Computed values

compound, space group, theory, remark, result
ZrMo2(110) on top of perovskite CaSnO3(100), -, r²SCAN+rVV10 with HSE06 band edges, this method failed a lab check: a barrier's change between two metals on one substrate, barrier height ΦBn -0.152 eV; barrier height ΦBp 4.36 eV
LiF(100)/Bi2MoO6(110) interface, -, r²SCAN+rVV10 with HSE06 band edges, -, barrier height for holes going from LiF to Bi2MoO6 -2.61 eV; barrier height for electrons going from Bi2MoO6 to LiF 6.19 eV
Ta2Cr3Ge, P63/mmc, DFT-r2SCAN, -, compression modulus 246 GPa
film of a-Al0.6Y0.4O0.91N0.39 on 4H-SiC, -, DFT-r2SCAN, a learned potential made the glass, volumetric mass density of the gate dielectric 3.91 g/cm^3; ε∞ of the gate dielectric 3.73
Si(110)/CdP2(100) interface, -, r²SCAN+rVV10 with HSE06 band edges, -, barrier height for holes going from Si to CdP2 0.586 eV; barrier height for electrons going from CdP2 to Si -0.415 eV
P4/nmm LiOH(001) on R-3m CdCN2(01-12), -, r²SCAN+rVV10, -, separation work 0.358 J/m²; d_min (film–substrate) 1.96 Å; dipole-induced potential shift at the interface -1.57 eV
Al0.0625Ga0.9375As/AlAs on GaAs(001), -, HSE06 + spin-orbit coupling, -, barrier height for electrons going from Al0.0625Ga0.9375As to AlAs 0.0482 eV; barrier height for holes going from Al0.0625Ga0.9375As to AlAs 0.550 eV; calculated energy gap of Al0.0625Ga0.9375As 1.37 eV; calculated energy gap of AlAs 1.97 eV
Fm-3m BaO(100) on P-3m1 CaMg2Sb2(0001), -, r²SCAN+rVV10, -, separation work 1.04 J/m²; d_min (film–substrate) 2.01 Å; dipole-induced potential shift at the interface -2.35 eV
R-3m CdCl2(0001) on P63/mmc BN(0001), -, r²SCAN+rVV10 with HSE06 band edges, -, barrier height for holes going from CdCl2 to BN -2.07 eV; barrier height for electrons going from BN to CdCl2 -2.73 eV
NbGa3(001) on top of MgO(100), -, r²SCAN+rVV10 with HSE06 band edges, this method failed a lab check: a barrier's change between two metals on one substrate, barrier height ΦBn 3.52 eV; barrier height ΦBp 3.17 eV
"interface of PbTi0.5Zr0.5O3 with SrSnO3, pseudomorphic on Sr0.5Pb0.5HfO3(001)", -, a dielectric-dependent hybrid + spin-orbit coupling, this method failed a lab check: barrier for electrons, barrier height for electrons going from PbTi0.5Zr0.5O3 to SrSnO3 -0.517 eV
2D heterostructure PtTeS/PtTeSe, -, HSE06 with r²SCAN's spin-orbit shift, -, calculated energy gap of PtTeSe 1.13 eV; calculated energy gap of PtTeS 1.23 eV